Compound  Symmetry  Method  Result
C₂Cr₂MoW  No. 6  HSE03  DOS near E_F (about ±0.2 eV) 0.560 states/eV per atom
Cu₃NiTi₂  No. 65  PBEsol  DOS near E_F (about ±0.2 eV) 1.143 states/eV per atom; Voigt–Reuss–Hill shear modulus 32.32 GPa; polycrystalline Young's modulus (Hill) 90.46 GPa; polycrystalline Poisson's ratio ν (Hill average) 0.400; longitudinal sound velocity v_l (polycrystalline) 5.067 km/s; transverse sound velocity v_t of the polycrystalline aggregate 2.073 km/s